First-principles data

[MACE-MPA-0 (machine-learned potential)] IrFeYSi₂ (I-4m2, #119): isotropic shear modulus μ (Hill approximation) = 83.98 GPa, E_Hill = 213.9 GPa, elastic constant C11 = 260.1 GPa, elastic constant C12 = 96.26 GPa, elastic constant C13 = 110.4 GPa, elastic constant C33 = 262.5 GPa
[PET-OMat-S (machine-learned potential)] SnPtBa (P2₁3, #198): isotropic shear modulus μ (Hill approximation) = 14.12 GPa, E_Hill = 38.89 GPa, elastic constant C11 = 70.35 GPa, elastic constant C12 = 44.01 GPa, elastic constant C44 = 14.79 GPa, Poisson's ratio (Voigt–Reuss–Hill average) = 0.377